Simulation summary

compound & system & method & remark & activation energy of the vacancy hop relative to W's own (barrier difference less binding) [eV] \\
\hline
amorphous WN with one W atom replaced by Pt & mean over sites & DFT-r2SCAN & not checked against measurements; a learned potential made the glass; some hops end in hardly any well; some hops differ from the host atom's; some hops don't start from their lowest state; sites were chosen for an easy hop of the host's atom & -0.26 \\